Simulation summary

DFT-HSE06 gives an interface-adjacent O vacancy in the Al2O3/4H-SiC(0001) heterostructure (4.8 Å into the amorphous Al2O3 from interface 1, the Si face, (0001), of 4H-SiC against Al2O3, at a site bonded to 4 Al) (remark: one site in one model; a metastable level; this method missed its lab check) a (+1/0) charge transition level above the VBM of 4H-SiC of 1.42 eV, an ε(+1/0) relative to the conduction band minimum of 4H-SiC, measured downward of 1.71 eV, an ε(+1/0) − E_VBM, a-Al2O3 of 3.48 eV and a depth of the (+1/0) defect level below the conduction band edge of amorphous Al2O3 of 1.96 eV.

DFT-r2SCAN gives a C dangling bond (backed by three Si, a C adatom on the hollow site) near the interface of SiO2 on the polar faces of 4H-SiC (model 3) (0.4 Å into the amorphous SiO2 from interface 1, the Si face, (0001), of 4H-SiC against SiO2) (remark: one site in one model; the same calculation in HSE06 missed its lab check) a (0/-1) charge transition level above the VBM of 4H-SiC of 1.71 eV.